First-principles data

| compound | space group | case | theory | remark | result |
|---|---|---|---|---|---|
| cotunnite HfO2 | Pnma | silver-on-hafnium substitution (Ag(Hf)), 1 in 8 | r2SCAN+D3(BJ) | - | substitution energy E_sub 13.20 eV |
| HfRe2S3Se2Te | Cm | - | vdW-DF2 | doubtful: it includes the strain energy of another functional's geometry | E_f -0.54 eV/atom |